First-principles data

Formula, Functional, Remark, Thermodynamic threshold energy at 0 K [eV]
dissociative attachment process e + RuHF2 → H⁻ + RuF2 in the gas phase, CCSD(T)//ωB97X-D3(BJ), not checked against measurements, 1.59
dissociative attachment process e + PtOBr → O + PtBr⁻ in the gas phase, B2GP-PLYP-D3(BJ)//ωB97X-D3(BJ), "not checked against measurements; includes a large, rough spin-orbit shift; a ground state's spin is unsure", 1.45